AgPdY<sub>2</sub> (space group P4/mmm, #123), (110)-oriented surface, 5.0 Å thin film
functional: r2SCAN+rVV10
surface energy: 1.18 J m-2

Mn<sub>5</sub>NiS<sub>8</sub> (space group I-4m2, #119), Ti<sub>Mn</sub> (6-fold site), 1-in-10 replacement
functional: DFT (PBEsol)
DOS within ~0.4 eV of E<sub>F</sub>: 0.537 states/eV per atom
spin polarization ratio near the Fermi energy: -39.79 %
total magnetic moment per cell: 7.053 Bohr magnetons
largest local spin magnetic moment μ<sub>spin</sub>: 3.392 Bohr magnetons

aluminium oxide (space group P2<sub>1</sub>/c, #14), P<sub>O</sub> (site 1 of 3), 8.33% P substitution
functional: HSE06 hybrid DFT
calculated energy separation between the highest filled and lowest empty states: 0.000 eV

NbO<sub>6</sub>Pb<sub>2</sub>Ti (space group P4/mmm, #123), Zr<sub>Ti</sub>, 1-in-4 replacement
functional: rev-vdW-DF2
remark: doubtful: it includes the strain energy of another functional's geometry
substitutional energy: -0.47 eV

In<sub>2</sub>NbO<sub>8</sub>V (space group Amm2, #38)
functional: HSE06 hybrid DFT
calculated bandgap: 4.91 eV

AgAsSe<sub>4</sub>Tl<sub>2</sub> (space group P1, #1), neutral As<sub>Se</sub> (site 3 of 4), 32-atom supercell, referenced to the pure elements
functional: MACE-MPA-0 (machine-learned potential)
ΔE<sub>f</sub>: 0.46 eV

Pb3CdSSe3 (space group Cm), (010) surface, 4.2 Å film
functional: DFT-LDA
electron affinity: 3.33 eV

AgAu<sub>2</sub>Mg<sub>2</sub>Sc<sub>2</sub>Zn (space group P-4m2, #115), neutral Zn<sub>Ag</sub>, 32 atoms/cell
functional: HSE06 hybrid DFT
DOS within ~0.4 eV of E<sub>F</sub>: 0.424 states/eV per atom